DFT results

- Ag3NO3Se (R3c), Ge substituting for O, 1 in 12: HSE06 calculated widest band gap in the vicinity of the Fermi level 1.362 eV, calculated HOMO-LUMO gap 1.362 eV
- NiIr$_{7}$ (No. 225), Zn replacing Ni, 1 in 4: HSE06 density of states within about 0.4 eV of the Fermi energy 0.570 states/eV per atom, spin polarization around the Fermi energy -17.56 %, net μ$_{spin}$ per cell 7.703 Bohr magnetons, maximum atom-resolved spin moment 1.353 Bohr magnetons
- NbHf$_{2}$CN$_{2}$(100) surface (No. 107), 9.5 Å film: HSEsol calculated energy band gap 0.0 eV
- CdHg2ZnS4 (I-42m), (100) surface, 14.3 Å film: HSE06 calculated energy band gap 1.6 eV
- Cu$_{2}$MgSbS$_{4}$ (No. 121), neutral antisite Sb on the Mg sublattice, 32-atom cell: PBEsol density of states within about 0.4 eV of the Fermi energy 0.323 states/eV per atom
- Rb3BAs2 (C2/c), (110) surface, 13.0 Å film: HISS calculated energy band gap 1.8 eV
- UAsTe (P4/nmm), (100) surface, 8.1 Å film: LDA work function 4.4 eV
- Sc$_{4}$Y$_{2}$Ge$_{3}$O$_{2}$ (No. 139): GAM density of states within about 0.4 eV of the Fermi energy 0.476 states/eV per atom
- Cu$_{3}$SbTe$_{4}$(100) surface (No. 121), 9.0 Å film: HISS (remark: doubtful: the average over energy may be far from the value at the Fermi level itself, and can even change the other way) density of states within about 0.2 eV of the Fermi energy 0.357 states/eV per atom
- Ti$_{3}$Hf$_{2}$Ge$_{4}$ (No. 14): PBEsol density of states within about 0.4 eV of the Fermi energy 0.601 states/eV per atom, arithmetic mean of the Voigt and Reuss shear moduli 94.76 GPa, Hill Young's modulus E$_{H}$ 234.2 GPa, ν (Hill average) 0.235, speed of sound (longitudinal, polycrystalline) 5.551 km/s, v$_{t}$ (polycrystal) 3.265 km/s
- RuK$_{2}$F$_{2}$Cl$_{4}$ (No. 12): r²SCAN unit cell dimension a 11.10 Å, b 6.976 Å, unit cell dimension c 6.911 Å
- RuBaP(101) surface (No. 129), 3.7 Å film: r2SCAN+SOC (remark: doubtful: it includes the strain energy of another functional's geometry) surface energy per unit area 1.0 J/m2